DFT results

[DFT-HSE06] VFe3O6 in R3 (remark: not the ground state; doubtful): largest single-site spin moment (m_max) = 4.217 Bohr magnetons
[DFT-HSE06] RbKSrCaSb2 in Pmm2 (remark: doubtful: it includes the strain energy of another functional's geometry): excess enthalpy over a mechanical mixture of P4mm RbKCa2Sb2 and P4mm RbKSr2Sb2 = 8.614 meV/atom